Simulation summary

| Crystal | Symmetry | Method | Remark | Result |
|---|---|---|---|---|
| rhombohedral GaBP$_{2}$ | R3m, #160 | PBEsol | - | mean electron mass 0.31 m_e |
| rhombohedral ordered PbZr$_{0.5}$Ti$_{0.5}$O$_{3}$ | R3m, #160 | LDA | doubtful | mean distance to the nearest neighbour 2.047 Å; shortest distance from Pb to another atom 2.447 Å |